First-principles data

ordered Sn0.25Si0.75 (P-4m2, #115), lattice fixed to that of GeSi3 by GGA-PBE (remark: doubtful: the gap is so narrow that the bands may be crossed or inverted) → theoretical band gap 0.02 eV
N3 Ti1 V1 Zr1 (P3m1, #156) by GGA-PBEsol → theoretical band gap 0.00 eV